Calculated properties

## a-Al0.32Zn0.25P0.23B0.2O1.605
r2SCAN+rVV10 results
remark: a learned potential made the glass
mean Born effective charge (BEC) on aluminum atoms: 2.81 e
mean Born effective charge (BEC) on boron atoms: 2.15 e
mean Born effective charge (BEC) on oxygen atoms: -1.65 e
mean Born effective charge (BEC) on phosphorus atoms: 3.47 e
mean Born effective charge (BEC) on zinc atoms: 2.10 e

## a-Zn0.54Ga0.23In0.23O1.23
r2SCAN+rVV10 results
remark: a learned potential made the glass
mean Born effective charge (BEC) on gallium atoms: 2.85 e
mean Born effective charge (BEC) on indium atoms: 3.17 e
mean Born effective charge (BEC) on oxygen atoms: -2.05 e
mean Born effective charge (BEC) on zinc atoms: 2.10 e

## a-Si0.56La0.36Al0.08O1.78
r2SCAN+rVV10 results
remark: a learned potential made the glass
mean Born effective charge (BEC) on aluminum atoms: 2.72 e
mean Born effective charge (BEC) on lanthanum atoms: 3.97 e
mean Born effective charge (BEC) on oxygen atoms: -1.93 e
mean Born effective charge (BEC) on silicon atoms: 3.23 e

## a-N0.38H0.3B0.17Si0.15 (mass density 2.367 g cm⁻³)
r2SCAN+rVV10 results
remark: a learned potential made the glass
mean Born effective charge (BEC) on boron atoms: 1.92 e
mean Born effective charge (BEC) on hydrogen atoms: 0.07 e
mean Born effective charge (BEC) on nitrogen atoms: -2.09 e
mean Born effective charge (BEC) on silicon atoms: 2.99 e